According to DFT (PBE), In2AlNAs2 (space group Imm2) has a mean density of states in a window of roughly ±0.2 eV centred on E_F of 0.088 states/eV per atom. At the DFT (PBEsol) level, Hg3In (space group Pmmn) (remark: doubtful) shows a mean density of states in a window of roughly ±0.2 eV centred on E_F of 0.366 states/eV per atom.